First-principles data

When Cd substituting for Au (Cd(Au)) in rhombohedral Y2Rh3Au (R-3m, rhombohedral) (1 in 4) is calculated with MACE-MPA-0 (machine-learned potential), the substitutional energy is 0.80 eV.

When the (1 0 0) face of monoclinic zirconium disulfide (ZrS2) (P2_1/m, monoclinic) (19.2 Å film) is calculated with HISS, the theoretical Eg^dir is 2.456 eV.

We ran DFT (PBEsol) on O substituting for H (O(H)) (12-fold site) in trigonal Ba2H3Br (P-3m1, trigonal) (16.7% O) and found that its cell spin magnetic moment is 0.927 μ_B and its maximum atom-resolved spin moment is 0.442 μ_B.

When a sheet of CrS2 (R3m) (2 layers) is calculated with rMGGAC, the effective mass of electrons is 0.87 m₀.

We ran DFT (PBEsol) on NaHf2ZrO6 (Cm) and found that its density of states within about 0.4 eV of the Fermi energy is 0.284 states/eV per atom.

We ran BEEF-vdW on Mn substituting for Cu in AuCu3 (P63/mmc) (1 in 18) (remark: doubtful: it includes the strain energy of another functional's geometry) and found that its substitutional energy is 0.06 eV.

When an orthorhombic HfTiNbSi6(1 1 0) slab (Imm2, orthorhombic) (6.9 Å film) is calculated with HSE06 hybrid DFT, the theoretical E_gap is 0.00 eV.

We ran r²SCAN+rVV10 on a monoclinic Ni2Ge3O8(1 1 0) slab (C2/m, monoclinic) (14.6 Å film) and found that its electron affinity χ is 4.84 eV.